We ran HSE06 ΔSCF on r²SCAN geometries on a metal with a share of the trapped electrons at an O vacancy holding one H (charge -1; with two electrons trapped on metals) in amorphous Ga-Zn-O with Ga:Zn = 2:1 (remark: not checked against measurements; a learned potential made the glass; some sites include a lasting rearrangement of the glass; most sites are probably less stable than at charge +1) and found that its scatter (1σ) of the core-level Ga 2p binding-energy shift (over 11 sites where that is Ga) is 0.19 eV.